Calculated properties

Compound; System; Method; Remark; BE(Cl 2p3/2) + Φ(adsorbate-free surface) − BE(Cl 2p3/2, Cl bonded to Ti in TiCl₄ gas) [eV]
clean (111) surface of silver; "Cl atom (in Cl3Ti; bonded to Ti; one of 3 alike) of the adsorbed product of the step TiCl4 → TiCl3* + Cl*, adsorption density 0.87 nm⁻²"; PBEsol ΔSCF on r2SCAN+rVV10 geometries; "not checked against measurements; the product may have lower forms"; -2.67